Crystal & Symmetry & System & Functional & Computed E$_{gap}$ [eV] \\
\hline
MnRh5In4 & P4/mmm & (110) surface, 6.7 Å film & HSE03 & 0.00 \\
ellisite (Tl$_3$AsS$_3$) & - & - & TASK & 1.97 \\
Co3Pd & I4/mmm & (100) surface, 3.6 Å film & DFT-PBEsol & 0.00 \\
Fe$_2$Pd$_6$Ag & - & (001)-oriented slab, ~8 Å thick, indexed on the ordered crystal's axes & DFT-r2SCAN & 0.00 \\